DFT results

Within DD-PBE0, SiSn (space group P63mc) is found to have a calculated band gap of 0.7 eV.
SnGeSSe (space group R3m) (P = 1 GPa) was studied in SCAN+rVV10, where its calculated band gap equals 0.3 eV.
AlB2-type CaSi2 (space group P6/mmm) (at 10 GPa) was studied in HISS, where its lowest optical phonon at the zone centre (negative if imaginary) equals -48.46 cm⁻¹.
Within HSE06+D3, RbTaSCl4 (space group C2) is found to have a lowest optical phonon at the zone centre (negative if imaginary) of 41.01 cm⁻¹.
Within rVV10, ordered Al0.5Ga0.5Te (space group Cm) is found to have a formation energy of -0.4 eV per atom.
ScIn2AlN4 (space group Amm2) (at 12 GPa) was studied in r²SCAN (remark: without LO-TO splitting), where its highest zone-center phonon equals 714 cm⁻¹.
Within HSE, CoO (space group R3m) (remark: doubtful) is found to have a calculated band gap of 2.2 eV.
alpha-MoCl3 was studied in BEEF-vdW, where its largest spin moment on one atom equals 1.752 μB.